{"compound": "monoclinic HfO2", "space_group": "P21/c, No. 14", "system": "phosphorus atom occupying an oxygen lattice site, 3-fold Hf-coordinated O site, mean distance 2.08 Å, total magnetic moment 1 μB for q = +6 and 0 μB for q = +5, metastable configuration for q = +5", "method": "HISS", "remark": "it has rearranged away from the named sites; one charge is never the lowest (negative U); an unsure charge correction; the host also self-traps holes; such values missed their lab check", "vertical photoionization energy (hole release from charge +6) [eV]": 4.34}
{"compound": "ordered Hf0.5Zr0.5O2", "space_group": "Pc, No. 7", "system": "hydrogen at an interstitial site, total magnetization (μB): 0 for q = +1, 1 for q = 0", "method": "HSE06 hybrid DFT", "remark": "one charge is never the lowest (negative U); such energies were too low in their lab check", "vertical photoionization energy (electron release from charge 0) [eV]": 1.56}
{"compound": "wurtzite GaN", "system": "antimony atom occupying a gallium lattice site, total magnetization (μB): 1 for q = +1, 0 for q = 0", "method": "r2SCAN meta-GGA", "remark": "such energies were too low in their lab check", "vertical photoionization energy (electron release from charge 0) [eV]": 1.42, "vertical emission energy if radiative (hole capture at charge 0) [eV]": 0.94}
{"compound": "monoclinic O2Zr", "space_group": "P21/c, No. 14", "system": "osmium atom occupying a zirconium lattice site, total magnetization (μB): 1 for q = +3, 2 for q = +2", "method": "r2SCAN meta-GGA", "remark": "the host also self-traps holes; such energies were too low in their lab check", "vertical photoionization energy (hole release from charge +3) [eV]": 0.98}
{"compound": "beta-Ga2O3", "space_group": "C2/m, No. 12", "system": "silver atom occupying a gallium lattice site, at the Ga site with 6 O neighbors (average distance 2.00 Å), spin moment 0 μB in the +2 charge state and 1 μB in the +1 charge state", "method": "DD-r2SCAN", "remark": "a lower electronic state was found; the host also self-traps holes; such values missed their lab check", "vertical photoionization energy (hole release from charge +2) [eV]": 1.86}
{"compound": "α-Al2O3", "space_group": "R-3c, No. 167", "system": "bromine atom occupying an oxygen lattice site, total magnetization (μB): 1 for q = 0, 0 for q = -1", "method": "HISS", "remark": "one charge is never the lowest (negative U); such values missed their lab check", "vertical photoionization energy (electron release from charge -1) [eV]": 3.42, "vertical emission energy if radiative (hole capture at charge -1) [eV]": 6.02}
{"compound": "α-quartz O2Si", "space_group": "P3221, No. 154", "system": "hydrogen at an interstitial site paired with an arsenic atom occupying a silicon lattice site, M_tot = 1 μ_B at q = -1, M_tot = 0 μ_B at q = -2, metastable state at q = -2", "method": "HISS", "remark": "it has rearranged away from the named sites; one charge is never the lowest (negative U); the pair isn't bound at some charges; such values missed their lab check", "vertical photoionization energy (electron release from charge -2) [eV]": 1.88, "vertical emission energy if radiative (hole capture at charge -2) [eV]": 7.10}
{"compound": "diamond cubic Si", "space_group": "Fd-3m, No. 227", "system": "substitutional zinc paired with substitutional boron, total magnetization (μB): 0 for q = -1, 1 for q = -2", "method": "r2SCAN meta-GGA", "remark": "the pair isn't bound at some charges; such energies were too low in their lab check", "vertical photoionization energy (electron release from charge -2) [eV]": 0.36, "vertical emission energy if radiative (hole capture at charge -2) [eV]": 0.41}
{"compound": "4H-CSi", "space_group": "P63mc, No. 186", "system": "gold atom occupying a silicon lattice site, hexagonal Si site, spin moment 1 μB in charge state -2 and 0 μB in charge state -3", "method": "r2SCAN meta-GGA", "remark": "such energies were too low in their lab check", "vertical photoionization energy (electron release from charge -3) [eV]": 0.49, "vertical emission energy if radiative (hole capture at charge -3) [eV]": 2.11, "vertical photoionization energy (hole release from charge -2) [eV]": 2.59}
{"compound": "beta-N4Si3", "system": "hydrogen at an interstitial site paired with a carbon atom occupying a silicon lattice site, M_tot = 1 μ_B at q = -2, M_tot = 0 μ_B at q = -3, metastable state at q = -3", "method": "DD-r2SCAN", "remark": "it has rearranged away from the named sites; one charge is never the lowest (negative U); such values missed their lab check", "vertical photoionization energy (electron release from charge -3) [eV]": 3.93, "vertical emission energy if radiative (hole capture at charge -3) [eV]": 3.02}